DFT results

- ordered TiGe0.5Si1.5 (Pmmn): r2SCAN mean Bader charge on titanium atoms 1.27 e, mean Bader charge on germanium atoms -0.88 e, mean Bader charge on silicon atoms -0.55 e
- Mg3Cu4Ga2 (C2/m): r2SCAN mean Bader charge on magnesium atoms 1.56 e, mean Bader charge on copper atoms -0.92 e, mean Bader charge on gallium atoms -0.50 e
- Y8Ge5Se (I-4): r2SCAN mean Bader charge on yttrium atoms 1.57 e, mean Bader charge on germanium atoms -2.20 e, mean Bader charge on selenium atoms -1.59 e
- C12H24N6O6S4 (P-1): r2SCAN+rVV10 mean Bader charge on carbon atoms 0.22 e, mean Bader charge on hydrogen atoms 0.28 e, mean Bader charge on oxygen atoms -1.42 e, mean Bader charge on nitrogen atoms -1.34 e, mean Bader charge on sulfur atoms 1.79 e
- InHfS2 (P3m1): r2SCAN+rVV10 mean Bader charge on indium atoms 0.33 e, mean Bader charge on hafnium atoms 2.11 e, mean Bader charge on sulfur atoms -1.22 e
- Ca2Au4InGa3 (P-4m2): r2SCAN mean Bader charge on calcium atoms 1.47 e, mean Bader charge on gold atoms -1.09 e, mean Bader charge on indium atoms 0.44 e, mean Bader charge on gallium atoms 0.33 e
- CuMgF4 (I4/mcm): r2SCAN+U mean Bader charge on copper atoms 1.43 e, mean Bader charge on magnesium atoms 1.82 e, mean Bader charge on fluorine atoms -0.81 e
- Mn2IrGe (P4/mmm): r2SCAN mean Bader charge on manganese atoms 0.71 e, mean Bader charge on iridium atoms -1.25 e, mean Bader charge on germanium atoms -0.17 e